With LDA on r2SCAN+rVV10 geometries, we obtain for a free-standing (010) film of 4 cation layers cut from polar orthorhombic (Pca21) Hf0.5Zr0.5O2 (polar axis c, Hf and Zr in alternate planes, with 2 H2O taken up on each face per 27 Å² cell) (remark: the same calculation in r2SCAN+rVV10 missed its lab check) a γ_surf (mean of both faces, relative to the crystal and free H2O at 0 K) of -0.42 J/m2 and an integral adsorption energy per H₂O, starting from the uncovered film (negative for exothermic uptake) of -2.014 eV.

With r2SCAN on r2SCAN+rVV10 geometries, we obtain for an isolated slab with 5 metal-atom layers built from bulk non-polar Pbcn HfO₂ in the (111) orientation (indexed on a 4.9 × 5.7 × 5.2 Å cell, at +3% biaxial strain, bare) (remark: not checked against measurements) a γ_surf (mean of both faces, relative to the equally strained crystal) of 1.46 J/m2, an E − E_bulk(monoclinic P21/c, unstrained) of 616.8 meV per cation, an excess energy of the equally strained parent bulk over the zero-strain bulk monoclinic polymorph (P21/c) of 151.6 meV per cation and a size of the vacuum-level shift from one face to the other of 0.00 eV.

With r2SCAN+rVV10, we obtain for a free-standing (112) film of 5 cation layers cut from tetragonal (P42/nmc) ZrO2 (indexed on a 3.6 × 3.6 × 5.2 Å cell, bare, held to its symmetry) (remark: not checked against measurements; keeps its phase only while its symmetry is held) a γ_surf (mean of both faces) of 1.98 J/m2, an excess energy over the monoclinic bulk crystal (space group P21/c) of 974.3 meV per cation, a ΔE above the lowest-energy configuration found for the same film of 53 meV per cation and a size of the vacuum-level shift from one face to the other of 0.00 eV.